First-principles data

crystal & symmetry & case & method & remark & result \\
\hline
coherently strained Si0.5Ge0.5 on (001) silicon & - & Si atom (bonded to 3 Si at 2.35 to 2.42 Å; 2.1 Å from the defect's centre; 2.0 Å into the Si from the interface) at a Si vacancy (charge -2; 3.4 Å into the Si from the interface) in a stack & HSE06 ΔSCF & atoms' shifts narrowly missed their lab check; one small model of the interface; the frozen core made Si's shifts 12% too large in test molecules; includes this model's interface dipole & core-level Si 2p binding-energy shift (relative to the mean line inside the Si0.5Ge0.5 without the defect) -0.92 eV \\
amorphous HfO2 between Ti3AlC(001) electrodes & - & Al atom (bonded to 1 O at 1.84 Å and 8 Ti at 2.67 to 3.21 Å; bonded to the added O; 4.1 Å into the electrode from the electrode's outer plane) at interstitial O (4.0 Å into the electrode from the electrode's outer plane) in a stack & PBEsol ΔSCF on r2SCAN geometries & atoms' shifts narrowly missed their lab check; one small model of the interface; the stack's own moments are left out; the frozen core made Al's shifts 12% off in test molecules & core-level Al 2p binding-energy shift (relative to the mean line inside the electrode without the defect) 0.44 eV; initial-state part of the Al 2p shift (relative to the mean line inside the electrode without the defect) 0.33 eV; final-state (screening) part of the Al 2p shift (relative to the mean line inside the electrode without the defect) 0.11 eV \\
TiC & Fm-3m & Rh migration by the vacancy mechanism, on Ti's site, paired with a vacancy of Ti & optB86b-vdW on r2SCAN geometries & not checked against measurements & solute-vacancy binding energy (positive if they attract) 0.90 eV \\
free-standing 1T-ZrSe2 monolayer with Fe at the Zr site & - & - & HSE06 & a shallow level, mostly set by the cell's size; depends on the cell's size; such values missed their lab check & transition level above valence band (0/-1) 0.20 eV; transition level below conduction band (0/-1) 1.01 eV; transition level relative to the vacuum level (0/-1) -5.98 eV \\
α-cristobalite SiO2(101) with 4.9 single silanols per nm² & - & etch step (*O)2Si(OH)2 + H2O(g) → (*O)Si(OH)3 + *OH (H2O breaking the Si-O back bond, with a neighbouring group of the surface as the proton's relay; once the site has reacted with 1 H2O), 1.63 nm² cell & RPBE//r2SCAN+rVV10 & r2SCAN+rVV10 missed its lab check on barriers; a higher saddle may lie on the way & activation barrier (from the adsorbed state) 2.25 eV; transition-state energy (relative to the separated reactants) 1.90 eV; reverse barrier 1.79 eV \\
β-silicon nitride & - & P_Si–O_i complex, net spin moment: 1 μB for charge -2, 0 μB for charge -3, metastable defect configuration for charge -3 & HISS & one charge is never the lowest (negative U); one vibration describes it poorly; such values missed their lab check & Huang Rhys factor (charge -2, from the geometry of charge -3) 61; effective phonon energy (charge -2, along the -2/-3 configuration coordinate) 32 meV; Huang Rhys factor (charge -3, from the geometry of charge -2) 38; effective phonon energy (charge -3, along the -2/-3 configuration coordinate) 56 meV; emission width at 0 K (hole capture at charge -3) 0.56 eV \\
gaseous B(NHMe)3 & - & name: tris(methylamino)borane & binary-encounter-Bethe (BEB) theory on G0W0 levels//ωB97X-D3(BJ) & not checked against measurements & total electron-impact ionization cross section at 70 eV 19.2 Å²; total electron-impact ionization cross section at 100 eV 18.7 Å²; total electron-impact ionization cross section at 200 eV 14.9 Å²; total electron-impact ionization cross section at 500 eV 8.72 Å²; total electron-impact ionization cross section at 1000 eV 5.28 Å² \\
HZO & Pc, #7 & F_O–F_O complex, polar orthorhombic phase, Hf and Zr in alternate (001) planes, charge +1, spin 1/2, on the O site with 1 Hf and 2 Zr at a mean 2.11 Å and the O site with 2 Hf and 1 Zr at a mean 2.11 Å, about C1 symmetry, nucleus: F with 2 Zr at 2.18 to 2.30 Å, 1 Hf at 2.23 Å and 1 O at 2.47 Å, part of the defect, 2.18 Å from the atom with the most spin & PBEsol on HSE06 geometries & this charge is never the stable one; in a test radical the isotropic part was over 25% off the all-electron value & isotropic ¹⁹F hyperfine coupling a -4.28 MHz; axial ¹⁹F hyperfine coupling b (A∥ = a + 2b) 9.46 MHz \\
homogeneous gas-phase ligand metathesis Nb(CH3)3Cl2 + SiH3N(CH3)2 → Nb(N(CH3)2)(CH3)2Cl2 + SiH3CH3 & - & - & ωB97X-D3(BJ) & - & activation entropy at 298 K and 1 bar (from separated reactants, singlet path) -241.0 J/(mol K); zero-point contribution to the activation enthalpy (from separated reactants, singlet path) 20.7 kJ/mol \\
amorphous InGaZnO_x (In/Ga/Zn molar ratio 1/4/1) & - & O atom (bonded to 2 In, 1 Ga and 1 Zn; 2.73 Å from the defect) at interstitial H (charge -1; as H on metal; nearest metals Ga at 1.6 Å, Zn at 1.8 Å, Ga at 2.8 Å, Ga at 2.9 Å and In at 3.1 Å) & HSE06 on r2SCAN geometries & such values missed their lab check; a learned potential made the glass; usually not the lowest form at this charge; includes a lasting rearrangement of the glass & quadrupole coupling C_Q of ¹⁷O 3.02 MHz \\
C & Fd-3m & S on C's site, charge +1, 1 unpaired electron & PBEsol (partly with r2SCAN force constants) + T-matrix & not checked against measurements; leaves out scattering by the defect's spin or reorientation; from a small supercell, whose images affect the defect strongly; the force constants are rough & lowest resonant phonon-scattering frequency (sharp or broad, from the scattering phase shifts) 9.8 THz \\
Hf0.5Zr0.5O2 (polar orthorhombic, Pca2_1) co-doped with Al on 6.25% and Ti on 3.12% of cation sites, with charge-compensating vacancies on 1.56% of the O sublattice & - & fully relaxed at zero stress, one Zr15Hf14Al2TiO63 special quasirandom structure, uniform switching path that exchanges the polar and spacer layers & PBEsol & not checked against measurements & switching barrier 39.2 meV per formula unit; energy of the reversed state relative to the start, with the dopants left in place 20.7 meV per formula unit; spontaneous polarization (half the charge switched along c) 43.2 μC/cm² \\